Simulation summary

Within SG4, trigonal Bi1 Ga1 H1 Rb1 [P3m1] is found to have an elastic constant C$_{33}$ of 24.86 GPa, an elastic constant C$_{44}$ of 12.15 GPa and a Poisson's ratio (Hill) of 0.257. Within PBEsol, tetragonal Ag3 Pt2 [I4/mmm] is found to have an elastic constant C$_{33}$ of 206.0 GPa, an elastic constant C$_{44}$ of 62.52 GPa, a Poisson's ratio (Hill) of 0.378, a longitudinal wave speed c$_L$ in a polycrystal of 3.979 km s⁻¹, a polycrystalline transverse sound velocity of 1.765 km s⁻¹ and a Debye temperature derived from elastic moduli of 236.1 K. Pd2Au2Al [I4/mmm] was studied in PBEsol, where its elastic constant C$_{33}$ equals 193.9 GPa, its elastic constant C$_{44}$ equals 69.14 GPa, its Poisson's ratio (Hill) equals 0.403, its longitudinal wave speed c$_L$ in a polycrystal equals 4.050 km s⁻¹, its polycrystalline transverse sound velocity equals 1.632 km s⁻¹ and its Debye temperature derived from elastic moduli equals 221.9 K. tetragonal Ag2 Br4 Zn1 [P$\bar{4}$2m] was studied in GFN1-xTB (tight binding), where its elastic constant C$_{33}$ equals 22.10 GPa, its elastic constant C$_{44}$ equals 7.15 GPa, its highest phonon frequency at q = 0 for the cell used in the calculation equals 190.3 cm-1, its Poisson's ratio (Hill) equals 0.353, its longitudinal wave speed c$_L$ in a polycrystal equals 2.129 km s⁻¹ and its polycrystalline transverse sound velocity equals 1.015 km s⁻¹. rhombohedral Co1 Ni2 Sn4 [R$\bar{3}$m] was studied in PBEsol, where its elastic constant C$_{33}$ equals 170.6 GPa, its elastic constant C$_{44}$ equals 75.83 GPa and its Poisson's ratio (Hill) equals 0.300. Within PBEsol, tetragonal Sc4 Y1 [I4/mmm] is found to have an elastic constant C$_{33}$ of 67.35 GPa, an elastic constant C$_{44}$ of 34.75 GPa, a Poisson's ratio (Hill) of 0.295, a longitudinal wave speed c$_L$ in a polycrystal of 4.827 km s⁻¹, a polycrystalline transverse sound velocity of 2.602 km s⁻¹ and a Debye temperature derived from elastic moduli of 295.8 K. hexagonal Ag6 Ba2 Sr1 [P6/mmm] was studied in PBEsol, where its elastic constant C$_{33}$ equals 37.90 GPa, its elastic constant C$_{44}$ equals 20.08 GPa and its Poisson's ratio (Hill) equals 0.313. Ba2CaScTi2O9 [P-3m1] was studied in PBEsol, where its elastic constant C$_{33}$ equals 276.5 GPa, its elastic constant C$_{44}$ equals 88.27 GPa, its highest phonon frequency at q = 0 for the cell used in the calculation equals 736.4 cm-1, its Poisson's ratio (Hill) equals 0.266, its longitudinal wave speed c$_L$ in a polycrystal equals 7.292 km s⁻¹ and its polycrystalline transverse sound velocity equals 4.117 km s⁻¹. Within PBEsol, tetragonal Pt4 Rh4 V1 [I4/mmm] is found to have an elastic constant C$_{33}$ of 435.6 GPa, an elastic constant C$_{44}$ of 181.9 GPa, a Poisson's ratio (Hill) of 0.284, a longitudinal wave speed c$_L$ in a polycrystal of 5.431 km s⁻¹, a polycrystalline transverse sound velocity of 2.985 km s⁻¹ and a Debye temperature derived from elastic moduli of 410.8 K. trigonal C4 Si1 Ti1 W2 [P3m1] was studied in PBEsol, where its elastic constant C$_{33}$ equals 345.9 GPa, its elastic constant C$_{44}$ equals 47.18 GPa, its Poisson's ratio (Hill) equals 0.372, its longitudinal wave speed c$_L$ in a polycrystal equals 5.961 km s⁻¹, its polycrystalline transverse sound velocity equals 2.691 km s⁻¹ and its Debye temperature derived from elastic moduli equals 393.8 K. Within PBEsol, rhombohedral Ba4 Ca2 Sr1 [R$\bar{3}$m] is found to have an elastic constant C$_{33}$ of 29.23 GPa, an elastic constant C$_{44}$ of 6.12 GPa and a Poisson's ratio (Hill) of 0.249. Within PBEsol, tetragonal Cu4 Pd4 Pt1 [I4/mmm] is found to have an elastic constant C$_{33}$ of 227.5 GPa, an elastic constant C$_{44}$ of 91.73 GPa, a Poisson's ratio (Hill) of 0.362, a longitudinal wave speed c$_L$ in a polycrystal of 4.760 km s⁻¹, a polycrystalline transverse sound velocity of 2.216 km s⁻¹ and a Debye temperature derived from elastic moduli of 313.5 K. tetragonal B1 La1 Pt3 [P4mm] was studied in PBEsol, where its elastic constant C$_{33}$ equals 270.4 GPa, its elastic constant C$_{44}$ equals 58.61 GPa and its Poisson's ratio (Hill) equals 0.340. Within PBEsol, rhombohedral Al1 Ba2 Pd6 Sb1 [R$\bar{3}$m] is found to have an elastic constant C$_{33}$ of 106.7 GPa, an elastic constant C$_{44}$ of 7.99 GPa, a Poisson's ratio (Hill) of 0.415, a longitudinal wave speed c$_L$ in a polycrystal of 3.650 km s⁻¹, a polycrystalline transverse sound velocity of 1.393 km s⁻¹ and a Debye temperature derived from elastic moduli of 165.9 K. Within PBEsol, rhombohedral Al1 Pt6 Zn8 [R$\bar{3}$] is found to have an elastic constant C$_{33}$ of 265.5 GPa, an elastic constant C$_{44}$ of 20.85 GPa, a Poisson's ratio (Hill) of 0.395, a longitudinal wave speed c$_L$ in a polycrystal of 4.004 km s⁻¹, a polycrystalline transverse sound velocity of 1.666 km s⁻¹ and a Debye temperature derived from elastic moduli of 223.4 K. tetragonal La1 Mg1 Rh1 Si2 [I$\bar{4}$m2] was studied in PBEsol, where its elastic constant C$_{33}$ equals 196.3 GPa, its elastic constant C$_{44}$ equals 79.35 GPa, its Poisson's ratio (Hill) equals 0.261, its longitudinal wave speed c$_L$ in a polycrystal equals 5.819 km s⁻¹, its polycrystalline transverse sound velocity equals 3.310 km s⁻¹ and its Debye temperature derived from elastic moduli equals 415.1 K.